{"formula": "Cd2Zn2S3Te", "sg": "R3m", "xc": "r²SCAN+D3(BJ)-ATM+SOC", "calculated occupied-unoccupied gap [eV]": 0.000}
{"formula": "alpha-PbO2-type GeO2", "sg": "Pbcn", "case": "Be substituting for Ge, 1 in 16", "xc": "RS-DDH", "remark": "doubtful: the k-mesh, or the interpolation on it, may be too coarse", "calculated occupied-unoccupied gap [eV]": 0.743}
{"formula": "titanite-type CaGe2O5", "sg": "C2/c, No. 15", "case": "substitutional cobalt on the germanium site (6-fold site), site fraction 1/8", "xc": "r²SCAN+rVV10", "calculated occupied-unoccupied gap [eV]": 0.261}
{"formula": "CdHgTe2", "sg": "P3m1, No. 156", "case": "substitutional magnesium on the mercury site, site fraction 1/9", "xc": "GGA-PBEsol", "calculated occupied-unoccupied gap [eV]": 0.035}